Computed values

Q: What does DFT (r2SCAN) give for an In atom (bonded to 5 O and 1 H; to 5 O without the defect; 2.38 Å from the defect) at an O vacancy holding one H (charge -1; as H on metal; the missing O was bonded to 3 In; nearest metals In at 1.7 Å, In at 1.9 Å, In at 2.2 Å, In at 3.3 Å and In at 3.7 Å) in amorphous In2O3 (remark: not checked against measurements; a learned potential made the glass; the structure isn't a minimum in HSE06; it may ionize in a larger cell; metals trap two of the electrons, and in HSE06 such forms are almost never as stable as charge +1; without the cell's charged background, about 0.2 eV higher per unit of positive charge; with the core hole its sign may differ)?
A: The initial-state In 1s core-level shift (CLS) from the mean In binding energy in the defect-free film is 0.04 eV and the initial-state In 1s core-level binding energy shift relative to the same atom in the defect-free structure is -0.05 eV.

Task: estimate the DFT (r2SCAN) result for an In atom (bonded to 6 O; 2.78 Å from the defect) at interstitial H (charge -1; as a hydroxyl; nearest metals In at 2.8 Å, In at 2.9 Å, Ga at 2.9 Å, In at 3.0 Å and In at 3.1 Å) in amorphous In-Ga oxide (In:Ga = 2:1) (remark: not checked against measurements; a learned potential made the glass; metals trap two of the electrons, and in HSE06 such forms are almost never as stable as charge +1; includes a lasting rearrangement of the glass; without the cell's charged background, about 0.2 eV higher per unit of positive charge; with the core hole its sign may differ).
Answer: initial-state In 1s core-level shift (CLS) from the mean In binding energy in the defect-free film 0.53 eV and initial-state In 1s core-level binding energy shift relative to the same atom in the defect-free structure 0.02 eV